Calculated properties

Sc3AlN4 [Cmmm], C substituting for N (next to 1 Al and 5 Sc), 1 in 16 by PBEsol → unit-cell parameter a 6.197 Å, cell parameter along the b axis 8.818 Å, c 3.106 Å, average distance from the impurity site to the 6 nearest atoms 2.210 Å, change in average atomic volume 0.709 %
MnFePtCo intermetallic [P4mm] by PBEsol → unit-cell parameter a 2.825 Å, c 6.351 Å, crystal density 11.95 g/cm3, mean nearest-neighbour distance 2.496 Å, minimum interatomic distance 2.425 Å